First-principles data

r²SCAN gives a (01$\bar{1}$2)-oriented surface of rhombohedral Ni$_{3}$O$_{8}$ [R$\bar{3}$, #148] (top layer a half-occupied layer of NiO$_{2}$, then O) a γ$_{surf}$ of 0.72 J/m2.

r2SCAN+rVV10 predicts that a (010)-oriented surface of monoclinic Ba$_{2}$P$_{3}$Pd [P2$_{1}$/c, #14] (top layer P, then PdP$_{2}$) has a γ$_{surf}$ of 0.94 J/m2.

r2SCAN+rVV10 gives a (001)-oriented surface of orthorhombic La$_{2}$NiSb [Pnma, #62] (top layer La, then Sb) a γ$_{surf}$ of 1.01 J/m2.

r2SCAN+U+rVV10 predicts that a (011)-oriented surface of triclinic C$_{14}$H$_{28}$CoN$_{2}$O$_{12}$ [P$\bar{1}$, #2] (top layer HO$_{2}$, then H) has a γ$_{surf}$ of 0.30 J/m2.